Ni(111) on top of HfGeO4(001)
functional: r²SCAN+rVV10
remark: this method failed a lab check: a work of adhesion's change between two substrates
interfacial cleavage energy: 1.27 J m-2
Wad (capped at 2γ_metal): 1.27 J m-2
contact angle: 119 °

Fm-3m PbSe(110) on F-43m InAs(110)
functional: r²SCAN+rVV10
work of separation (WoS): 0.92 J m-2
closest atomic contact across the interface: 2.71 Å
interface dipole potential step ΔV: -0.33 eV